Calculations on the (11-20) surface of Zr3C2 (R-3m) (6.6 Å film) with DFT (r2SCAN) yield a workfunction of 3.02 eV.

Calculations on an Au4Cu(100) slab (I4/m, No. 87) (slab thickness = 9.6 Å) with DFT (r2SCAN) yield a workfunction of 4.94 eV.

Calculations on the (11-20) surface of VGaO2 (R-3m) (4.1 Å film) with DFT (r2SCAN) yield a workfunction of 3.68 eV.

Calculations on the (001) surface of Fe2Pd8Au (C2/m) (11.8 Å film) with HSE12 yield a workfunction of 4.58 eV.

Calculations on a Ti2MoGa2(101) slab (P4/mbm, No. 127) (slab thickness = 12.1 Å) with BEEF-vdW yield a workfunction of 4.13 eV.

With HSE03, we obtain for the (100) surface of RuWO5 (Pmma) (7.7 Å film) a workfunction of 4.57 eV.

With hybrid DFT (HSE06), we obtain for a film, in (010) orientation, of ScTiGe4 (slab thickness of about 9 Å, indexed in the ordered cell, Sc atoms nearest the surface replaced with Lu) a workfunction of 4.31 eV.

With rMS-RPBEl, we obtain for a Rh3PtAl4(110) slab (P4/mmm, No. 123) (slab thickness = 10.4 Å) a workfunction of 4.70 eV.

Calculations on the (110) surface of Sc5Fe (C2/m) (12.2 Å film) with hybrid DFT (HSE06) yield a workfunction of 2.83 eV.

With r2SCAN+rVV10, we obtain for a Pd5AgSn3(10-10) slab (P63/mcm, No. 193) (slab thickness = 13.7 Å) a workfunction of 4.78 eV.

With DFT-PBEsol, we obtain for a La6AuAg2(10-10) slab (P-3m1, No. 164) (slab thickness = 9.4 Å) a workfunction of 3.00 eV.

Calculations on the (10-10) surface of Y3RhGa3Sn2 (P-62m) (6.2 Å film) with N12 yield a workfunction of 3.28 eV.

With DFT-PBEsol, we obtain for a neutral Re-on-Zr antisite in a sheet of ZrReS4 (36-atom cell) a workfunction of 5.63 eV.

Calculations on a Ti2Nb2C3(001) slab (C2/m, No. 12) (slab thickness = 15.8 Å) with r2SCAN+SOC yield a workfunction of 3.38 eV.

With r2SCAN+rVV10, we obtain for a BaTiBi3(10-10) slab (P63/mmc, No. 194) (slab thickness = 19.5 Å) a workfunction of 3.73 eV.

Calculations on a CoNi2Cu2Al5(110) slab (P4mm, No. 99) (slab thickness = 8.2 Å) with DFT (r2SCAN) yield a workfunction of 4.71 eV.

With mBEEF, we obtain for a HfPtGe(001) slab (Pnma, No. 62) (slab thickness = 19.1 Å) a workfunction of 4.27 eV.

With DFT (r2SCAN), we obtain for a film, in (10-10) orientation, of MgIn2As2 (slab thickness of about 10 Å, indexed in the ordered cell, In atoms nearest the surface replaced with Al) a workfunction of 4.85 eV.

With hybrid DFT (HSE06), we obtain for a film, in (11-20) orientation, of BaSrPtSi (slab thickness of about 11 Å, indexed in the ordered cell, Ba atoms nearest the surface replaced with Ca) a workfunction of 3.02 eV.

Calculations on a BaZnAl2(11-20) slab (R-3m, No. 166) (slab thickness = 4.3 Å) with AM05 yield a workfunction of 2.78 eV.

Calculations on a (110) film of NiAu2Zn (about 8 Å thick) with rev-vdW-DF2 yield a workfunction of 5.11 eV.

With DFT-PBEsol, we obtain for the (10-11) surface of Ta6Mo (R-3) (8.2 Å film) a workfunction of 4.01 eV.

With DFT (r2SCAN), we obtain for a film, in (101) orientation, of Zr5Ga3 (approximately 7 Å thick, with Si on the outermost Ga sites) a workfunction of 3.57 eV.

With HSE12+SOC, we obtain for a HfTa2MoC4(010) slab (C2/m, No. 12) (slab thickness = 4.7 Å) a workfunction of 4.03 eV.